Simulation summary

* clean TiN(100) surface, reaction Ru(dmbd)(CO)3 → Ru(CO)3* + dmbd* (Ru(dmbd)(CO)3 = tricarbonyl(2,3-dimethylbutadiene)ruthenium) at a full inhibitor layer of pyridine (bound by pyridine → C5H4N* + ½ H2; 4.5 per nm²), lateral cell area 1.78 nm², under 10 Pa of gas: transition-state theory on optB88-vdW//r2SCAN+rVV10 (remark: not checked against measurements; from a constrained structure, not a true saddle; with estimated vibrations) log10 of the reaction probability at 250 °C -59.4
* zinc-blende AlAs (F-43m), interstitial C: DD-RSH-CAM (remark: a lower state may be missing; this method missed its lab check) (0/+1) donor level above the valence band 0.66 eV, (0/+1) donor level below the conduction band 1.58 eV, (-1/0) acceptor level above the valence band 1.49 eV, (-1/0) acceptor level below the conduction band 0.74 eV, (-2/-1) double acceptor level above the valence band 1.80 eV, (-2/-1) double acceptor level below the conduction band 0.43 eV
* HF-adsorbed bixbyite In2O3(111) (1.7 HF/nm², initially bare), 1.78 nm² slab cell: r2SCAN+rVV10 initial mean Bader charge of surface O later bonded to 1 added H -1.24 e, average Bader charge on surface O atoms with 1 added H, after surface modification -1.26 e, initial mean bond distance to back-bonded In neighbours, intact bonds, for surface O that takes up 1 added H 2.138 Å, mean O–In back-bond length after modification, intact back bonds of surface O bonded to 1 added H 2.341 Å
* low-density a-InGaZnO4 (ρ = 5.24 g/cm³), In atom (bonded to 5 O at 2.05 to 2.18 Å), quenched, defect-free, sample ID 7: DFT (r2SCAN) (remark: such values missed their lab check, which had only other elements; a learned potential made the glass) ¹¹⁵In quadrupolar coupling constant C_Q -197 MHz, asymmetry η_Q of the quadrupole coupling tensor 0.64
* bare (0001) face of ruthenium, reaction [C6H17N2Si]* + RuCp2 → C5H5* + [C6H17N2Si]Ru(C5H5)* (RuCp2 = bis(cyclopentadienyl)ruthenium) at a full inhibitor layer of bis(dimethylamino)dimethylsilane (bound by SiMe2(NMe2)2 → SiC6H17N2* + ½ H2; 1.9 per nm²), less one molecule per cell,, in-plane cell area 1.57 nm²: r2SCAN+rVV10 (remark: not checked against measurements; from a constrained structure, not a true saddle) E_TS relative to the separated reactants 0.49 eV, activation barrier from the adsorbed state 1.53 eV
* orthorhombic Hf0.5Zr0.5O2 sandwiched between W(001) electrodes, O atom (bonded to 1 W at 1.96 Å and 2 Zr at 2.07 to 2.14 Å; 1.9 Å into the orthorhombic Hf0.5Zr0.5O2 from the electrode's outer plane that the polarization points away from) in a stack: r2SCAN ΔSCF (remark: atoms' shifts narrowly missed their lab check; one small model of the interface; the oxide's binding energies are probably too high) E_B(O 1s) relative to E_F, calibrated to one measured peak 530.69 eV
* gas-phase dissociative ionization e⁻ + Ga(OiPr) → Ga⁺ + OiPr + 2 e⁻: ωB97M-V//ωB97X-D3(BJ) (remark: not checked against measurements) 0 K thermochemical threshold energy 10.01 eV
* amorphous In-Ga-Zn oxide (In:Ga:Zn = 2:1:1), O atom (bonded to 3 In; 3.77 Å from the defect) at interstitial H (charge +1; as a hydroxyl; nearest metals In at 2.7 Å, In at 2.7 Å, In at 2.8 Å, In at 3.2 Å and Ga at 3.4 Å): DFT (r2SCAN) (remark: not checked against measurements; a learned potential made the glass; without the cell's charged background, about 0.2 eV higher per unit of positive charge; with the core hole its sign may differ) initial-state O 1s core-level shift (CLS) from the mean O binding energy in the defect-free film 0.03 eV, initial-state oxygen 1s core-electron binding energy minus that of the same atom without the defect 0.09 eV
* gaseous WF6(SMe2)⁻, doublet, in loosely held pieces, anion of: (dimethyl sulfide)hexafluorotungsten: ωB97X-D3(BJ) Hirshfeld partial charge on tungsten 0.70 e, Hirshfeld q_min(F) -0.29 e, maximum Hirshfeld partial charge among the F atoms -0.24 e, W Hirshfeld spin population 0.78, minimum F atomic spin population (Hirshfeld) 0.00, max. Hirshfeld spin on any one F atom 0.05
* Ba/F co-substituted rutile TiO2 (1 Ti-site Ba and 2 O-site F per 8 f.u.), minimum-energy arrangement among those tried, cell and ions relaxed to zero stress, Imm2, a ≤ b along the undistorted rutile axes: PBEsol on r2SCAN+rVV10 geometries (remark: not checked against measurements; the rutile cell is partly reconstructed) mean Born dynamical charge of oxygen in the a direction -2.68 e, average Z*_bb(O) -2.68 e, mean Born effective charge Z*_cc of O -2.82 e, mean Born dynamical charge of fluorine in the a direction -1.21 e, average Z*_bb(F) -1.21 e, mean Born effective charge Z*_cc of F -2.16 e
* wurtzite GaN, fluorine interstitial defect (F_i): r2SCAN with HSE06 band edges + a polaron self-interaction correction (remark: a lower state may be missing; a charge may not be stable; such peaks were too low in GaN) emission maximum assuming radiative electron capture by a center of charge 0 0.86 eV
* gas-phase ion-pair formation e⁻ + GaMe2(CF3) → GaMe(CF3)⁺ + CH3⁻ + e⁻: r2SCAN-D4//ωB97X-D3(BJ) (remark: not checked against measurements) 0 K thermochemical threshold energy 10.19 eV
* amorphous SiO2 with a methylated surface, used as a model of SiOCH, having 2.8 Si-CH3 and 1.4 OH per square nanometer, reaction O-H* + Ru(EtCp)2 → O-Ru(EtCp)* + EtCpH (Ru(EtCp)2 = bis(ethylcyclopentadienyl)ruthenium), in-plane cell area 1.45 nm²: HSE06-D3(BJ)//r2SCAN+rVV10 (remark: not checked against measurements; one patch of a glass that a learned potential made; the slab may have a lower form) E(adsorbed products) − E(separated reactants) 0.39 eV, ΔE_r for non-interacting reactants going to non-interacting products 1.96 eV, by-product desorption energy 1.57 eV
* SiClN(CH3)2(ads) on TiSi(210) (Si-term., b < c < a): optB88-vdW//rev-vdW-DF2 (remark: the same calculation in rev-vdW-DF2 missed its lab check) formation energy relative to CH4(g), NH3(g), SiH4(g), HCl(g) and H2(g) -0.74 eV
* the gas-phase ion-pair formation e⁻ + SiHF2Br → SiF2Br⁺ + H⁻ + e⁻: r2SCAN-D4//ωB97X-D3(BJ) (remark: not checked against measurements) 0 K thermochemical threshold energy 11.69 eV
* Ir(111) substrate with a pseudomorphic Ta coating: rev-vdW-DF2 (remark: the same calculation in r2SCAN+rVV10 missed its lab check on wetting) energy per atom to add ML 1, referenced to strain-free bulk metal (negative if wetting) -0.07 eV, layer-resolved formation energy per atom, ML 2, relative to unstrained bulk metal 0.18 eV, layer-resolved formation energy per atom, ML 3, relative to unstrained bulk metal 0.39 eV, change in surface energy on adding the first monolayer, relative to the bulk metal -0.16 J/m^2, mean adatom binding energy in the first ML, gas-phase atom reference (positive = bound) 8.32 eV, energy per atom for the first ML to go subsurface, under the outermost substrate layer -0.97 eV
* aqueous equilibrium [Cu(HO2)2(H2O)3] + HO2⁻ ⇌ [Cu(HO2)3(H2O)]⁻ + 2 H2O, ligand, in any protonation state: peroxide: LC-ωPBE-D3(BJ)/SMD//B3LYP-D4 with no outer waters (remark: the same calculation in ωB97M-V/SMD missed its lab check; the method's mean absolute error on like measurements is 8.8 log units) log₁₀ K_bind (25 °C) 10.7
* wurtzite-type Al0.75Sc0.25N containing Zr at 6.25% of cation sites and charge-balancing cation vacancies at 2.08% of cation sites, (0001) film, equibiaxial strain +3%, one SQS realization, cell contents Al32Sc12Zr3N48: r2SCAN+rVV10 (remark: this method missed its lab check; linear only in small fields; functionals disagree widely) k_t² 86.3 %
* polar orthorhombic (Pca21) Hf0.5Zr0.5O2 with Be on 3.12% of the cation sites and compensating vacancies on 1.56% of the O sites, (111) film, equibiaxial strain +2%, one SQS realization, cell contents Zr16Hf15BeO63: r2SCAN+rVV10 average dynamical charge of Be, Born (transverse) 1.90 e, average dynamical charge of Hf, Born (transverse) 5.21 e, average dynamical charge of Zr, Born (transverse) 5.30 e, average dynamical charge of O, Born (transverse) -2.62 e
* elementary step SiH2F2* + * → SiH2F* + F* on W(110): RPBE//rev-vdW-DF2 (remark: it probably has a faster way to split) activation energy from the adsorbed reactant 0.50 eV, E_a,app (from the gas-phase reactant) -1.20 eV
* 4H-SiC (P63mc), Cr on C's site, on the 2a site with 4 Si neighbours at a mean 1.89 Å: DFT (r2SCAN) μ_Cr in the PAW sphere at defect charge state q = 0 1.45 μ_B, μ_Cr in the PAW sphere at defect charge state q = -1 0.78 μ_B
* intermediate in the aqueous cleavage of the In-As bond of InCl2(H2O)-AsH2 (a cluster model of InAs) by acid hydrolysis with H3O⁺, 3 further explicit waters, etchant at 1 mol/L, hydrolysis; at this point: with the bond whole and no new group other than water on the metal: ωB97M-V/SMD//B3LYP-D4 Wiberg bond order between the central In and the leaving As 0.56, intrinsic atomic orbital partial charge on the central indium atom 1.21 e, intrinsic atomic orbital (IAO) charge of the departing arsenic 0.32 e
* breaking of the Si-O bond in a cluster model of SiO2, Si(OH)3-OSiH3, on reaction with HF2⁻ in the aqueous phase, no further explicit waters, etchant at 1 mol/L, associative path: DLPNO-CCSD(T)/CBS//B3LYP-D4 plus ωB97M-V/SMD solvation (remark: this method missed its lab check; with so few waters the separated reactants lie too high, so the etchant seems too reactive) G_rel of the reactant complex (RC) at 25 °C, with the infinitely separated reactants set to zero -7.0 kJ/mol, ΔG of TS1 for Si-F bond formation at 25 °C with respect to the separate reactants 25.0 kJ/mol, Gibbs energy of the addition intermediate at 25 °C measured from the isolated reactants 10.5 kJ/mol, ΔG‡ of the second TS (Si–O scission with H transfer, 25 °C) measured from the separated reactants 28.8 kJ/mol, ΔG_PC relative to isolated reactants (T = 25 °C) -19.6 kJ/mol
* cubic CdTe (#216), Li interstitial at the (111) intrinsic stacking fault, in the q = +1 charge state: DFT (r2SCAN) lithium Bader net charge at the most energetically favourable site within the fault 0.90 e, d_NN(Li), lowest-energy fault site 2.884 Å, net atomic charge of Li from Bader analysis, far from the fault 0.89 e, distance between Li and its closest neighboring atom, far from the fault 2.829 Å